Computed values

According to TASK, Se substituting for Cl in ReCl2Br2 in Immm (1 in 12) (remark: doubtful) has a calculated widest band gap in the vicinity of the Fermi level of 0.344 eV.

According to r2SCAN meta-GGA, the point defect Te_i^{0} in ordered CdSe0.8Te0.2 in I-4, No. 82 (30-atom cell, chemical potentials of the pure elements) has an E_f of 2.0 eV.

At the vdW-DF-cx level, the point defect W_Ta in Zr3Ta2C5 in C2/m, No. 12 (1 out of 6) (remark: doubtful: it includes the strain energy of another functional's geometry) shows a substitution energy E_sub of 1.6 eV.

According to GGA-PBEsol, ZnMoO4 in P2_1/c, No. 14 has a calculated bandgap of 4.2 eV. Measurements on ZnMoO4 (wolframite, P2/c) find a band gap of 3.22 eV.

According to r2SCAN meta-GGA, the (0 0 1) face of SrAg2GeS4 in I222, No. 23 (3.8 Å slab) has an ionisation energy of 5.8 eV.

According to r2SCAN meta-GGA, the point defect Y_Sc (11-fold site) in Sc6RuTe2 in P31m, No. 157 (1 out of 18) has an electronic density of states near the Fermi level (within about 0.4 eV) of 0.827 states/eV per atom.

At the DFT-LDA level, the point defect Se_i^{0} in TiMo3Se5Te3 in P1, No. 1 (24-atom cell, chemical potentials of the pure elements) (remark: doubtful: it includes the strain energy of another functional's geometry) shows an E_f of 1.1 eV.

At the BLYP level, the (0 1 0) face of Sr2IrGe in Amm2, No. 38 (11.8 Å slab) shows a workfunction of 2.8 eV.

According to DFT-LDA, the point defect In_La^{0} (14-fold site) in La10In3Sb3 in P-62m, No. 189 (32-atom cell, chemical potentials of the pure elements) (remark: doubtful: it includes the strain energy of another functional's geometry) has an E_f of 0.6 eV.

According to PET-OMat-S+D3(BJ) (machine-learned potential), CuInTe2 in Pmn2_1, No. 31 (remark: without LO-TO splitting) has a maximum zone-center phonon frequency (no LO-TO splitting) of 191 1/cm.

According to SCAN+rVV10, Fe substituting for Si (9-fold site) in Pt2Si in P31m (1 in 9) (remark: doubtful: it includes the strain energy of another functional's geometry) has a substitution energy E_sub of 2.1 eV.

According to GGA-PBEsol, the (1 1 0) face of Fe4PdNi5 in Pmmm, No. 47 (4.1 Å slab) has a surface energy γ of 2.3 J/m².

According to HSE06 hybrid DFT, the (1 1 0) face of NaCaP in F-43m, No. 216 (14.2 Å slab) has a calculated bandgap of 1.9 eV.

At the mBEEF level, Si substituting for In (next to 1 As and 5 Sb) in In7As3Sb4 in C2/m (1 in 21) (remark: doubtful: it includes the strain energy of another functional's geometry) shows a substitution energy E_sub of 0.8 eV.

According to GGA-PBEsol, Ga4Al2PBi2Sb3 in P1 has a mixing enthalpy with respect to R3 Ga4Al2PSb5 and R3 Ga4Al2PBi5 of 1.885 meV per atom.

According to HSE03, TaW6 in I4/mmm, No. 139 has an electronic density of states near the Fermi level (within about 0.2 eV) of 0.309 states/eV per atom.

At the r2SCAN meta-GGA level, the point defect Fe_Ni in YNi4In in F-43m, No. 216 (1 out of 16) shows an electronic density of states near the Fermi level (within about 0.4 eV) of 0.730 states/eV per atom, a degree of spin polarisation around E_F of -10.29 % and a maximum local spin moment of 2.942 μ_B.

According to GGA-PBEsol, the point defect V_Nb^{0} in Nb2CSb in R-3m, No. 166 (supercell of 28 atoms) has an electronic density of states near the Fermi level (within about 0.4 eV) of 0.600 states/eV per atom.

At the HSE12s+SOC level, the (0 1 0) face of La3ScO6 in Amm2, No. 38 (4.7 Å slab) (remark: doubtful: the cell's symmetry or starting geometry may have kept it from a lower structure) shows a calculated bandgap of 2.2 eV.

According to HSE06 hybrid DFT, Rh4Ni in I4/mmm, No. 139 (remark: doubtful: it includes the strain energy of another functional's geometry) has an E_f of 0.1 eV/atom.

At the GGA-PBEsol level, Fe3S in I-4, No. 82 shows an atomic volume of 11 Å3/atom.

According to HSE06 hybrid DFT, the (1 0 0) face of Ca4Pd2N in I4/mmm, No. 139 (9.3 Å slab) has a workfunction of 2.7 eV.

At the r2SCAN meta-GGA level, a neutral Sr vacancy in SrFe2P4 in I4/mmm (28-atom cell) shows an electronic density of states near the Fermi level (within about 0.4 eV) of 0.534 states/eV per atom.

According to r²SCAN+rVV10, the point defect Ga_B (site 1 of 3) in BaYB12 in P4/mmm, No. 123 (1 out of 24) has an electronic density of states near the Fermi level (within about 0.4 eV) of 0.073 states/eV per atom.

According to r2SCAN meta-GGA, the (1 1 0) face of ordered In0.5Al0.5Bi in I-42d, No. 122 (4.6 Å slab) has an ionisation energy of 4.7 eV.

At the BEEF-vdW level, the (0 0 1) face of BaNiSi in Cmce, No. 64 (15.0 Å slab) shows a workfunction of 4.0 eV.

According to GGA-PBEsol, the point defect Sb_Se (site 1 of 3) in a sheet of ordered HfS0.5Se1.5 (1 out of 18) (remark: doubtful) has a substitution energy E_sub of 2.6 eV.

At the r2SCAN meta-GGA level, Sc3RuGa2Al2Zn in Amm2, No. 38 shows a D_calc of 5.222 g/cm3, an avg. NN distance r_NN of 2.620 Å, a lattice parameter along the a axis of 4.157 Å, a unit-cell parameter b of 11.46 Å, a c-axis length of 6.607 Å and an average distance d_avg from Al to the 6 nearest atoms of 2.622 Å.

According to GGA-PBEsol, Sc5SiS5 in C2/m, No. 12 has an electronic density of states near the Fermi level (within about 0.4 eV) of 0.213 states/eV per atom.

At the HSE06 hybrid DFT level, the (1 0 0) face of CdSnWO6 in P4_2nm, No. 102 (4.8 Å slab) shows an ionisation energy of 8.4 eV.

According to r2SCAN meta-GGA, ordered Ir3Te7.5Se0.5 in P-1, No. 2 (two widely spaced dopants) has an electronic density of states near the Fermi level (within about 0.4 eV) of 0.313 states/eV per atom and a defect–defect interaction energy (negative if attractive) of 0.017 eV.

According to mBEEF, a 2D sheet of Cu2Sb2S5 in C2/m, No. 12 (1 monolayer) has an electronic density of states near the Fermi level (within about 0.2 eV) of 0.548 states/eV per atom.